| Formula | Symmetry | Theory | Remark | Result |
|---|---|---|---|---|
| NiSc2TiO6 | R3 | r2SCAN+U | the magnetic order is undecided | maximum local magnetic moment 1.70 μ_B; magnetisation μ_0M 0.21 T; E(lowest non-FM order) − E(FM) 0.0 meV per magnetic atom |
| (0001)-oriented Ti4S5 surface | P6_3/mmc | r2SCAN+rVV10 | - | vacuum work function 5.74 eV |